Calculated properties

## clean TiN(100), bis(N,N'-diisopropylacetamidinato)cobalt adsorbed, surface cell area 1.78 nm²
rev-vdW-DF2//r²SCAN+rVV10 results
remark: not checked against measurements; the adsorbed molecule has a nearly broken bond
ΔE_ads for the molecularly adsorbed state (negative = stable): -2.87 eV